HSE06 ΔSCF on r2SCAN+rVV10 geometries predicts that a Mo atom (bonded to O and 4 Cl, and to O of the surface) of intact adsorbed MoOCl4 on bare monoclinic-phase HfO2 (-111) substrate (coverage 0.76 per nm²) (remark: its lab check passed, but had no case like this; its calibration, in a metal, may not carry over; less sure, as electrons probably drifted into a level that the hole pulls down; functionals disagree widely; less sure for a transition metal in a compound) has an EB(Mo 3d5/2) (adsorbate-free surface E_vac = 0, calibrated to one experimental line) of 238.77 eV. PBEsol with a finer k-mesh on r2SCAN+rVV10 geometries gives a shorted capacitor of polar (Pca21) HfO2 (111) between Ru(0001) electrodes (6 cation planes thick, hcp Ru strained to fit the film, abrupt single-domain model, polarization counted from cubic fluorite, with 1/2 O removed for each outermost cation at its top interface, at the bottom electrode) (remark: the same calculation in r2SCAN+rVV10 missed its lab check; includes any change in the interface's bonding) an electron barrier change ΔΦn upon polarization switching (away from the electrode minus toward it) of -0.28 eV.